Calculated properties

According to r2SCAN+SOC, BaSrCu<sub>2</sub>Ga<sub>2</sub> (P-3m1) has a DOS within ~0.2 eV of E<sub>F</sub> of 0.909 states/eV per atom.
At the HSE06 hybrid DFT level, Ta2IrCo5 (Amm2) shows a V/N of 12 Å3/atom.